Computed values

HfZrO4 (Pc), vacancy of O next to a vacancy of Zr, polar orthorhombic phase, Hf and Zr in alternate (001) planes, charge -1, spin 1/2, on the O site with 1 Hf and 2 Zr at a mean 2.11 Å, about C1 symmetry, nucleus: O with 2 Zr at 2.07 to 2.15 Å, 1 Hf at 2.19 Å and 1 O at 2.21 Å, 2.21 Å from the atom with the most spin | DD-PBE0 on HSE06 geometries (remark: this charge is never the stable one) | ¹⁷O Fermi contact term: -50.9 MHz | anisotropic part b of the ¹⁷O hyperfine interaction (A∥ = a_iso + 2b): -46.0 MHz | ¹⁷O quadrupolar coupling constant C_Q: -3.97 MHz | site spin magnetisation (Voronoi-cell integration): 0.280 electrons